Crystal, Symmetry, Case, Functional, Remark, Result
intermetallic WRuCo2, No. 119, -, HSE, -, DOS within ~0.2 eV of EF 0.323 states/eV per atom; spin polarisation in the vicinity of the Fermi level -22.54 %; max. atomic spin moment ms 2.061 μ_B
O1-NiO2, No. 164, "+2.4% shear, axes [1-100] and [0001]", DFT-LDA, doubtful: it relaxed to a cell whose proportions differ from the given one's by over 8%, lowest ω_opt(Γ) (< 0 if imaginary) 511.9 cm^-1
TiSi3C4, No. 115, -, GGA-PBEsol, -, bulk modulus 205 GPa
Ta2MoC2Si, No. 107, -, HSE, -, V/N 13 Å^3/atom
CaCu5, F-43m, on the lattice of LaCu5, WC, -, DOS within ~0.2 eV of EF 0.487 states/eV per atom
barium strontium silicide Ba3Sr5Si16, No. 6, -, DFT-LDA, doubtful: it includes the strain energy of another functional's geometry, ΔH_mix relative to BaSi2 (Pnma) and SrSi2 (Pnma) 28.72 meV atom⁻¹
WRuRhPt, Pmmm, -, HSE, -, DOS within ~0.2 eV of EF 0.524 states/eV per atom; average electron speed at the Fermi level 5.262 10⁵ m/s
lanthanum yttrium scandium oxide La2YScO8, No. 8, -, DFT-LDA, doubtful: it includes the strain energy of another functional's geometry, ΔH_mix relative to LaYO4 (Cm) and LaScO4 (Cm) 4.215 meV atom⁻¹
Li6Ag2B, Fm-3m, -, GGA-PBEsol, -, V/N 15 Å^3/atom
indium gallium aluminum arsenide InGa2Al3As6, No. 156, -, PET-OMAD-S+D3(BJ) (machine-learned potential), without LO-TO splitting, highest phonon wavenumber at q = 0 (without LO–TO splitting) 375 cm^-1
intermetallic TiPtAuLi, No. 119, -, HSE, -, V/N 15 Å^3/atom
titanium telluride TiTe, No. 109, at the lattice parameters of HfTe, DFT-LDA, without LO-TO splitting, highest phonon wavenumber at q = 0 (without LO–TO splitting) 221 cm^-1
CaMg3O2S2, No. 5, -, r2SCAN+rVV10, -, effective mass of electrons 0.31 m₀
Li3CeBi2, P-3m1, +0.75% biaxial strain in the (10-10) plane, r²SCAN, -, computed energy band gap 0.4 eV
TaCoSi, F-43m, -, DD-RSH-CAM, -, computed energy band gap 1.4 eV
Zn2SnSe3S, No. 8, -, HSE, -, computed energy band gap 2.2 eV
intermetallic Nb3Mo3IrAl, No. 146, -, MACE-MPA-0 (machine-learned potential), -, elastic stiffness c44 95.96 GPa; VRH Poisson's ratio 0.323; longitudinal wave speed cL in a polycrystal 5.324 km s⁻¹; transverse acoustic velocity vT in polycrystalline form 2.724 km s⁻¹; ΘD (elastic) 357.8 K
Zn2Si2PAs3, No. 5, -, MACE-MPA-0+D3(BJ) (machine-learned potential), -, V/N 21 Å^3/atom
TaV2C2, R-3m, -, HSE, -, elastic stiffness c33 480.7 GPa; elastic stiffness c44 107.4 GPa; VRH Poisson's ratio 0.271; longitudinal wave speed cL in a polycrystal 7.082 km s⁻¹; transverse acoustic velocity vT in polycrystalline form 3.968 km s⁻¹; ΘD (elastic) 593.7 K
InGa3P2As2, P-4m2, -, PET-OMAD-S (machine-learned potential), without LO-TO splitting, highest phonon wavenumber at q = 0 (without LO–TO splitting) 340 cm^-1
ε-InSe, No. 187, uniaxial strain ε = +0.5% along [11-20], rVV10, -, "energy relative to the unstrained structure 0.117 meV atom⁻¹; uniaxial stress (+ tensile, − compressive) 0.245 GPa"
Ag3SbSe3, No. 161, -, GGA-PBEsol, -, ΔHf -0.1 eV per atom
Ga2Te5, I4/m, -1.2% biaxial strain in the (001) plane, GGA-PBEsol, without LO-TO splitting, highest phonon wavenumber at q = 0 (without LO–TO splitting) 231 cm^-1
intermetallic NbV3Au2, No. 2, -, r²SCAN, -, calculated density 11.45 g/cm³; nearest-neighbor distance averaged over all atoms 2.589 Å; lattice parameter a 5.004 Å; unit cell dimension b 6.501 Å; lattice parameter c 6.838 Å; mean bond length at the V site for 10-fold coordination 2.704 Å